First-principles data

compound, case, method, remark, transition-state Bader charge of the reacting N atom [e], transition-state Bader charge of the reacting Ru atom [e], transition-state Bader charge of the reacting C atom [e]
amorphous Si3N4 surface with 4.3 NH2 nm⁻² and 4.3 NH nm⁻², "reaction Ru(tmm)(CO)3 → Ru(tmm)(CO)2* + CO (Ru(tmm)(CO)3 = tricarbonyl(trimethylenemethane)ruthenium) at a full inhibitor layer of HCOOH (bound by HCOOH + NH2* → CHO2* + NH3; 4.3 per nm²), less one molecule per cell,, slab cell with a surface area of 1.16 nm²", r²SCAN+rVV10, an unconfirmed saddle; one patch of a glass that a learned potential made; the slab has a lower form, -1.93, 0.86, 1.11